First-principles data

K2TiNbO6 in #225
functional: PET-OMAD-S (machine-learned potential)
arithmetic mean of the Voigt and Reuss shear moduli: 96.11 GPa
E_VRH: 241.3 GPa
C11: 344.0 GPa
C12: 74.73 GPa
C44: 76.50 GPa
isotropic Poisson ratio (VRH): 0.256

Al2BP2As in #119
functional: PET-OMat-S (machine-learned potential)
arithmetic mean of the Voigt and Reuss shear moduli: 52.59 GPa
E_VRH: 132.7 GPa
C11: 167.1 GPa
C12: 35.84 GPa
C13: 65.43 GPa
C33: 170.8 GPa

SrSn3Se4 in Cmmm
functional: PET-OMat-S (machine-learned potential)
arithmetic mean of the Voigt and Reuss shear moduli: 23.10 GPa
E_VRH: 59.09 GPa
isotropic Poisson ratio (VRH): 0.279
polycrystalline longitudinal sound velocity: 3.723 km s⁻¹
shear sound speed (polycrystalline): 2.062 km s⁻¹
θD^el: 222.5 K

kesterite MgCu2SnSe4
functional: GGA-PBEsol
arithmetic mean of the Voigt and Reuss shear moduli: 20.80 GPa
E_VRH: 55.98 GPa
C11: 76.70 GPa
C12: 52.13 GPa
C13: 52.17 GPa
C33: 78.14 GPa